1. gaseous BiI2, name: bismuth diiodide: binary-encounter-Bethe (BEB) theory on G0W0 levels//ωB97X-D3(BJ) (remark: not checked against measurements) total electron-impact ionization cross section at 50 eV 17.0 Å², total electron-impact ionization cross section at 70 eV 16.3 Å², total electron-impact ionization cross section at 100 eV 14.6 Å², total electron-impact ionization cross section at 200 eV 10.3 Å², total electron-impact ionization cross section at 500 eV 5.52 Å², total electron-impact ionization cross section at 1000 eV 3.22 Å²
2. Al interstitial at the (11-21) twin boundary in WC-type TaN, 1 solute atom per 0.66 nm²: RPBE (remark: not checked against measurements) segregation energy from an interstitial site in bulk TaN (negative if bound) (most stable site) -5.90 eV
3. H_i in the interfacial region of SiO2 on Ge(001), 7.2 Å into Ge from interface 2, 2 Ge bonds at q = +1, 1 Ge bonds at q = -1: HISS (remark: one site in one model; a metastable level in HSE06; the same calculation in HSE06 missed its lab check) transition level above valence band of Ge (+1/0) 0.65 eV, transition level above valence band of Ge (0/-1) 0.54 eV
4. ordered Sc0.125Al0.875N in No. 8, Cd-on-Sc substitution, atomically ordered alloy, growth limit most favourable to defect formation, cadmium and scandium chemical potentials of 0 and -3.33 eV, respectively, measured from the elements: r²SCAN with HSE06 band edges (remark: the host itself is unstable; the chemical potentials are unsure; not checked against measurements) formation energy with Fermi level at valence band top (charge -1) 4.46 eV, formation energy with Fermi level in mid gap 1.79 eV
5. reaction AlH2(Me-amd)* → AlH(Me-amd)* + H* on Al-terminated Ni2Al3(10-11), Me-amd: N,N'-dimethylacetamidinate: r²SCAN+rVV10//rev-vdW-DF2 (remark: this method puts whole depositions too far uphill) reaction energy (each species adsorbed separately) 0.06 eV
6. amorphous In-Ga-Zn oxide (In:Ga:Zn = 1:1:4), O atom (bonded to 1 In and 3 Zn; 3.87 Å from the defect) at interstitial H (charge -1; as a hydroxyl; nearest metals Zn at 2.5 Å, In at 2.6 Å, Zn at 2.9 Å, In at 2.9 Å and Zn at 3.4 Å): r²SCAN (remark: not checked against measurements; a learned potential made the glass; metals trap two of the electrons, and in HSE06 such forms are almost never as stable as charge +1; includes a lasting rearrangement of the glass; without the cell's charged background, about 0.2 eV higher per unit of positive charge; with the core hole its sign may differ) initial-state O 1s binding-energy shift (relative to its element's mean in the defect-free film) -0.03 eV, initial-state O 1s binding-energy shift (relative to the same atom without the defect) -0.23 eV
7. SiMe3(NMe2) adsorbed on Ge(100)-(2×1), with one SH and one H on each dimer, and every SH on the same side of the row, coverage 0.78 per nm², reacted: SiC5H16N (with H from the surface, unbound): rev-vdW-DF2//r²SCAN+rVV10 (remark: not checked against measurements; other products may be lower) reactive adsorption energy from the gas (negative if exothermic) -0.77 eV
8. α-cristobalite SiO2(101) surface with 4.9 single silanol groups per nm², band of the antisymmetric Si-C stretch of CH3 bonded to Si (mixed with the motion of the slab's own bonds; rock of CH3 bonded to Si; 2 modes per cell) at the reacting site before the step O-SiMe3* + MoO2Cl2 → O-MoO2Cl* + SiMe3Cl (earlier: SiMe3(NMe2) binds at O-H and loses NMe2 as HNMe2), A_cell = 1.6 nm²: GGA-PBEsol mean length of the stretching bonds 1.864 Å
9. gaseous Ta(CH3S)Cl4: ωB97X-D3(BJ) dipole moment 2.20 D
10. AlCTa2 in No. 194, migration of the Fe interstitial: r²SCAN (remark: not checked against measurements) migration barrier (within the (001) plane) 0.45 eV, upper bound on the migration barrier (in all three dimensions) 6.27 eV, solution energy at the highest saddle (against bulk Fe) 2.14 eV
11. zb-ZnS(110), bare, etch step CH3F(g) → CH3 (on 1 S) + F (on 1 Zn) (CH3F breaking its C-F bond), A = 1.22 nm² per surface cell: transition-state theory on r²SCAN+rVV10 (remark: not checked against measurements) log10 of the rate of crossing the barrier in s⁻¹ (from the gas at 1 Torr, per free site, 25 °C) -9.3, log10 of the rate of crossing the barrier in s⁻¹ (from the gas at 1 Torr, per free site, 250 °C) -4.6, log10 of the rate of crossing the barrier in s⁻¹ (from the gas at 1 Torr, per free site, 600 °C) -1.8, log10 of the rate constant of crossing the barrier in s⁻¹ (from the adsorbed state, 25 °C) -7.0, log10 of the rate constant of crossing the barrier in s⁻¹ (from the adsorbed state, 250 °C) 0.8, log10 of the rate constant of crossing the barrier in s⁻¹ (from the adsorbed state, 600 °C) 5.1
12. clean Mo(211) surface after uptake of 16.5 Br atoms/nm², removal of one surface atom as MoBr4(g), A = 0.97 nm² per surface cell: RPBE//r²SCAN+rVV10 (remark: not checked against measurements; a rebuilt layer, which a real surface needn't reach; an upper bound; r2SCAN+rVV10's magnetism here may be an artefact) removal energy (at the easiest site found, with any ligands taken from the surface) 0.27 eV
13. amorphous In-Ga-Zn oxide (In:Ga:Zn = 5:1:6), In atom (neighbours O at 2.03, 2.16, 2.17, 2.18, 2.25 and 2.36 Å; nearest metal In at 3.15 Å; 5.31 Å from the defect) at an O vacancy with one H 4.0 Å away (charge 0; as H on metal; the missing O was bonded to 4 Zn; the metals nearest to the vacant site are Zn at 1.7 Å, Zn at 1.9 Å, Zn at 2.0 Å, In at 2.5 Å and Zn at 3.2 Å): LAK on r²SCAN geometries (remark: a learned potential made the glass; it may ionize in a larger cell; this form is never the stable one in HSE06) net s spin on the atom (in its PAW sphere) 0.003 electrons, net p spin on the atom (in its PAW sphere) 0.002 electrons, net d spin on the atom (in its PAW sphere) 0.001 electrons
14. forward step from cyclo[CH2CH2CH2CH2CH2]* to cyclo[CH2CH2CH2CH2CH]* + H* on the Al/Cu-terminated (101) surface of θ-CuAl2: harmonic transition-state theory on RPBE//rev-vdW-DF2 log10 of the backward rate constant in s⁻¹ (300 °C, per site at unit coverages) 2.5, log10 of the reaction probability per collision from the gas (300 °C) -19.3
15. (10-14) facet of MgCl2, ligand transfer Cl* + CF3COOH → CF3COO* + HCl, which hands CF3COO to a top Mg atom (originally bonded to 5 Cl), A = 1.56 nm² per surface cell: RPBE//r²SCAN+rVV10 (remark: r2SCAN+rVV10 missed its lab check on barriers; a lower path may exist) activation barrier (from the adsorbed state) 0.81 eV, transition-state energy (relative to the separated reactants) 0.37 eV, reverse barrier (from the adsorbed products) 0.16 eV, overall barrier (largest rise from any state to a later one, desorption included) 0.81 eV
16. Al8SbAs7 in F-43m, Re on Al's site, an ordered alloy, on the 16e site with 3 As + 1 Sb neighbours at a mean 2.49 Å: DD-RSH-CAM distance from the Re atom to its nearest neighbour, As (charge +2) 2.41 Å, displacement of the Re atom from the lattice site (charge +2) 0.09 Å, distance from the Re atom to its nearest neighbour, As (charge +1) 2.41 Å, displacement of the Re atom from the lattice site (charge +1) 0.06 Å, distance from the Re atom to its nearest neighbour, As (charge 0) 2.41 Å, displacement of the Re atom from the lattice site (charge 0) 0.03 Å
17. amorphous 1:3:2 indium-gallium-zinc oxide, Ga atom (bonded to 4 O; 3.16 Å from the defect) at an O vacancy holding one H (charge -1; as H on metal; the missing O was bonded to 2 Ga and 1 Zn; nearest metals Ga at 1.6 Å, Zn at 1.7 Å, Ga at 1.9 Å, Ga at 2.9 Å and Zn at 3.4 Å): r²SCAN (remark: not checked against measurements; a learned potential made the glass; it may ionize in a larger cell; metals trap two of the electrons, and in HSE06 such forms are almost never as stable as charge +1; without the cell's charged background, about 0.2 eV higher per unit of positive charge; with the core hole its sign may differ) initial-state Ga 1s binding-energy shift (relative to its element's mean in the defect-free film) 0.08 eV, initial-state Ga 1s binding-energy shift (relative to the same atom without the defect) -0.01 eV
18. amorphous 1:3:6 indium-gallium-zinc oxide, O atom (bonded to 1 In, 2 Ga and 1 Zn; to 1 In, 1 Ga and 2 Zn without the defect; 3.83 Å from the defect) at interstitial H (charge -1; as a hydroxyl; nearest metals Zn at 2.3 Å, Zn at 2.3 Å, Zn at 2.6 Å, Zn at 2.7 Å and In at 2.8 Å): HSE06 on r²SCAN geometries (remark: such values missed their lab check; a learned potential made the glass; metals trap two of the electrons, and in HSE06 such forms are almost never as stable as charge +1) quadrupole coupling C_Q of ¹⁷O -2.92 MHz
19. (110)-oriented tungsten with 3.5 × 10¹⁴ oxygen atoms/cm² added to its bare surface, recoil ejection of WO from the surface, WO kicked as a unit along the outward surface normal, shared ligands included, bound by 10 W-W and 2 O-W bonds, W 1.15 Å below the topmost atom, 0.85 nm² supercell, T = 0 K, one 11.77 eV recoil trajectory: r²SCAN molecular dynamics gain in potential energy (at 195.16 fs) 10.27 eV, gain in potential energy (at 267.15 fs) 10.60 eV, gain in potential energy (at 363.15 fs) 10.44 eV
20. amorphous In-Ga-Zn oxide (In:Ga:Zn = 2:1:3), Zn atom (bonded to 4 O; to 5 O without the defect; 2.74 Å from the defect) at interstitial H (charge -1; as a hydroxyl; nearest metals Ga at 2.3 Å, In at 2.7 Å, Zn at 2.7 Å, In at 2.9 Å and In at 3.0 Å): r²SCAN (remark: not checked against measurements; a learned potential made the glass; the structure isn't a minimum in HSE06; it may ionize in a larger cell; metals trap two of the electrons, and in HSE06 such forms are almost never as stable as charge +1; without the cell's charged background, about 0.2 eV higher per unit of positive charge; with the core hole its sign may differ) initial-state Zn 1s binding-energy shift (relative to its element's mean in the defect-free film) 0.08 eV, initial-state Zn 1s binding-energy shift (relative to the same atom without the defect) -0.33 eV
21. Aurivillius-phase Bi2O9SrTa2 in No. 36, Gd-on-Sr substitution, best-case growth conditions for incorporation, μ_Gd = -6.62 eV and μ_Sr = -5.08 eV with the elemental standard states as zero: r²SCAN with HSE06 band edges + a hydrogenic model with r²SCAN's band mass (remark: the guest's 4f shell is frozen; not checked against measurements) formation energy with Fermi level at valence band top (charge 0) 1.31 eV
22. interstitial F in amorphous In-Ga-O with an In/Ga atomic ratio of 1/5, site-averaged: HSE06 (relaxed in HSE06) (remark: a learned potential made the glass; not checked against measurements; a lower hop is often missed; one hop doesn't show how mobile it is) lowest single-hop barrier (charge -1, F moves to another place) 0.91 eV
23. pre-abstraction complex for Zn(C2H5)2 + CH3 → Zn(C2H4)(C2H5) + CH4 (gas phase), spin doublet: ωB97X-D3(BJ) entropy at 298 K and 1 bar relative to the separated reactants -127.2 J/(mol K), Zn-C distance (additional bond between the two reactants) 2.56 Å, Zn-C Mayer bond order (additional bond between the two reactants) 0.25, total Hirshfeld charge on the first reactant's atoms -0.07 e, net spin population on the first reactant's atoms 0.17
24. clean Pt(111), Cl atom (in Cl2Si; bonded to Si; one of 2 alike) of reacted SiH2Cl2 (split into Cl2Si (on Pt) and 2 × H (on Pt)), areal coverage of 0.94 per square nanometer: r²SCAN+rVV10 (remark: other products may be lower) bond length Cl-Si 2.05 Å, height above the adsorbate-free surface's top heavy atom 3.2 Å
25. cleavage of the Cd–Se bond by HF in water for the Cd(OH)(H2O)2-SeH cluster model of CdSe, plus 3 explicit H2O, etchant conc. 1 M, route beginning with attachment of the incoming group to the metal: LC-ωPBE-D3(BJ)/SMD//B3LYP-D4 (remark: this method missed its lab check; the metal has fewer neighbors than in many solids, so may react far more easily than its film; the metal may hold too few waters; ωB97M-V's barriers on metals are below measured ones) Gibbs energy barrier at 25 °C (largest rise from the reactants or any minimum reached first) 65.2 kJ/mol, log10 of the Eyring rate per bond in s⁻¹ (25 °C, 1 mol/L of etchant) 1.4
26. H-covered InN(000-1), reaction H* + H* → H2(g) (recombinative desorption) at two neighbouring top atoms (N-H and N-H), H on three top atoms in four, 1.30 nm² cell: r²SCAN+rVV10 zero-point correction to the activation barrier -0.36 eV, zero-point correction to the reaction energy (to the separated products) -0.36 eV
27. AlN(0001)-(2×2)-Al_ad, clean surface, neutral Sc atom on Al's site, lateral cell area of 1.00 nm²: r²SCAN+rVV10 (remark: this method missed its lab check; includes a rearrangement of the surface) segregation energy from the fifth atomic layer to an adatom's place (negative if favourable) 0.64 eV
28. amorphous 3:1:1 indium-gallium-zinc oxide, O atom (bonded to 3 In and 1 Zn at 1.95 to 2.28 Å), defect-free quenched configuration #6: r²SCAN with semicore states (remark: such values missed their lab check; a learned potential made the glass) quadrupole coupling C_Q of ¹⁷O 2.33 MHz
29. substitutional Ga on the As site near the interface of In0.5Ga0.5As grown pseudomorphically on InP(001), 3.8 Å into In0.5Ga0.5As from interface no. 1, site having 2 Ga and 2 In atoms as bonding partners: TASK (remark: one site in one model; shallow levels aren't counted) stable charge with the Fermi level at the VBM of In0.5Ga0.5As 0.00 e, stable charge with the Fermi level at the CBM of In0.5Ga0.5As -2 e
30. dangling bond of O3≡Si• type near the SiO2/Si0.75Ge0.25(001) interface (Si0.75Ge0.25 strained to Si), 3.6 Å into the amorphous SiO2 from interface 2, total charge 0, reaction: Si-H + H2S → Si-SH + H2: r²SCAN + transition-state theory with a kT/h prefactor (remark: one path at one site in one model; not checked against measurements) log10 of the zero-point-corrected forward rate per second (at 125 °C) -7.5, log10 of the zero-point-corrected forward rate per second (at 400 °C) 1.1
31. rearranged form of amorphous Al2O3 with F, one impact of a neutral 25 eV Ar atom, incident along the normal, aimed at a point 0.1 Å from the highest atom, which is F, on a line that passes 0.07 Å from F 1.3 Å above the top and 0.98 Å from Al at the top, slab at 0 K, at the moment of the greatest force on the projectile: r²SCAN+rVV10 on r²SCAN geometries (remark: not checked against measurements; one trajectory, not a mean; a learned potential made the glass) potential energy (relative to the slab at rest and the projectile far away) 9.98 eV
32. amorphous SiO_x network with stoichiometry x = 1.75 (represented by Si40O70), reaction Si-Si + HBr → Si-Br + H-Si of one molecule with one Si-Si bond, IS with molecule adjacent, typical 2.32 Å Si–Si bond with attacked Si (3 O, 1 Si) and leaving Si (2 O, 2 Si, angles to the bond 106°, 106°, 117°): r²SCAN+rVV10 (remark: the glass is a bond-switching model) distance from the attacked Si to the leaving Si 2.33 Å, distance from the attacked Si to the molecule's Br 3.29 Å, distance from the molecule's Br to the transferred H 1.43 Å, distance from the leaving Si to the transferred H 4.51 Å